Calculated properties

PW91 gives NaO4I in I41/a (uniaxially strained by +2.4% along [110]) a lowest optical phonon at the zone centre (negative if imaginary) of 24.63 cm⁻¹.

SevenNet-0 (machine-learned potential) predicts that Cu2ClI in P3m1 has a lowest optical phonon at the zone centre (negative if imaginary) of 27.95 cm⁻¹.

DFT-PBE gives HfSiO4 in Cmmm (+2.4% equibiaxial strain in (100)) (remark: doubtful) a lowest optical phonon at the zone centre (negative if imaginary) of -59.67 cm⁻¹.

MACE-MPA-0 (machine-learned potential) gives Cd2HfSnO6 in P4/mmm a lowest optical phonon at the zone centre (negative if imaginary) of -174.2 cm⁻¹.

PBE+D3(BJ) gives PbGeO3 in Cmcm a lowest optical phonon at the zone centre (negative if imaginary) of 50.25 cm⁻¹.

MACE-MPA-0 (machine-learned potential) predicts that Sr2ZrSnO6 in P4/m has a lowest optical phonon at the zone centre (negative if imaginary) of 37.64 cm⁻¹.

DFT-PBE predicts that Y2ZrO5 in C2/c has a lowest optical phonon at the zone centre (negative if imaginary) of 94.10 cm⁻¹.

PET-OMAD-S (machine-learned potential) gives CuPt-ordered GaAlAs2 (uniaxially strained by +3.6% along [0001]) a lowest optical phonon at the zone centre (negative if imaginary) of 63.77 cm⁻¹.

SevenNet-0 (machine-learned potential) gives Pb3HfTi2O9 in P4mm (remark: doubtful: it relaxed to a cell whose proportions differ from the given one's by over 8%) a lowest optical phonon at the zone centre (negative if imaginary) of 30.19 cm⁻¹.

SevenNet-0 (machine-learned potential) gives KScZr2O6 in I-42m a lowest optical phonon at the zone centre (negative if imaginary) of -217.4 cm⁻¹.

DFT (LDA) predicts that beta-InSe (under biaxial strain of -4.5% in the (0001) plane, other dimensions fixed) has a lowest optical phonon at the zone centre (negative if imaginary) of 22.42 cm⁻¹.

DFT-PBE gives tetragonal InTe in I4/mcm (-0.75% uniaxial strain along [110]) a lowest optical phonon at the zone centre (negative if imaginary) of -85.23 cm⁻¹.

DFT-PBEsol gives a sheet of GaSe (+0.8% biaxial strain in its plane) a lowest optical phonon at the zone centre (negative if imaginary) of 53.30 cm⁻¹.

SevenNet-0 (machine-learned potential) gives HgZnSe2 in P3m1 (same cell size and shape as HgZnS2) a lowest optical phonon at the zone centre (negative if imaginary) of 23.32 cm⁻¹.

MEAM (force field) predicts that Mn2Co3Ni3 in P-4m2 has a lowest optical phonon at the zone centre (negative if imaginary) of 139.8 cm⁻¹.

EAM (force field) predicts that Fe2PtNi in Cmmm has a lowest optical phonon at the zone centre (negative if imaginary) of 89.52 cm⁻¹.

MACE-MPA-0 (machine-learned potential) predicts that MnFePtNi5 in P4/mmm has a lowest optical phonon at the zone centre (negative if imaginary) of 121.4 cm⁻¹.

DFT-PBEsol predicts that Fe3Rh in Fm-3m (on the lattice of Fe3Al) has a lowest optical phonon at the zone centre (negative if imaginary) of 251.5 cm⁻¹.

DFT-PBEsol predicts that AlBN2 in R3m (+1% uniaxial strain along [0001], other dimensions held) has a lowest optical phonon at the zone centre (negative if imaginary) of 301.2 cm⁻¹, a mean electronic relative permittivity of 4.913, a long-wavelength refractive index (mean over directions) of 2.217 and a birefringence (extraordinary less ordinary index) of 0.001.

PET-MAD-S 1.6 (machine-learned potential) gives GeTa2C2Sn in P3m1 a lowest optical phonon at the zone centre (negative if imaginary) of 59.50 cm⁻¹.

PET-OMat-S (machine-learned potential) gives FeMn3Zn4 in P4/mmm a lowest optical phonon at the zone centre (negative if imaginary) of 127.8 cm⁻¹.

DFT (LDA) predicts that Mo2CoPdSi2 in R-3m has a lowest optical phonon at the zone centre (negative if imaginary) of 128.5 cm⁻¹.

SevenNet-l3i5 (machine-learned potential) predicts that Hf3InN4 in Pm-3m has a lowest optical phonon at the zone centre (negative if imaginary) of 106.7 cm⁻¹.

DFT-PBE gives Ge5Si2C3 in R3m a lowest optical phonon at the zone centre (negative if imaginary) of 50.21 cm⁻¹.

DFT-PBE predicts that BaTiTe2H2 in Pmm2 (+2.25% equibiaxial strain in (100)) has a lowest optical phonon at the zone centre (negative if imaginary) of 60.22 cm⁻¹.

DFT-PBE gives YNbO4 in P-4m2 a lowest optical phonon at the zone centre (negative if imaginary) of -199.9 cm⁻¹.

PET-MAD-S 1.6 (machine-learned potential) predicts that LaSrBi in Imm2 has a lowest optical phonon at the zone centre (negative if imaginary) of 49.07 cm⁻¹.

MACE-MPA-0 (machine-learned potential) predicts that NaLaPb2O6 in I-42m has a lowest optical phonon at the zone centre (negative if imaginary) of -161.2 cm⁻¹.

PET-OMat-S (machine-learned potential) gives BaTiPt4 in F-43m a lowest optical phonon at the zone centre (negative if imaginary) of -82.02 cm⁻¹.

PBE+D3(BJ) predicts that WSeTe in P63mc (+0.75% biaxial strain in the (0001) plane) has a lowest optical phonon at the zone centre (negative if imaginary) of 27.11 cm⁻¹.

DFT-r2SCAN gives Li3Ag in Fm-3m (+2.4% biaxial strain in the (001) plane, other dimensions held) a lowest optical phonon at the zone centre (negative if imaginary) of 155.4 cm⁻¹.

DFT-PBEsol gives TaIrCoAl in P4mm a lowest optical phonon at the zone centre (negative if imaginary) of 122.6 cm⁻¹.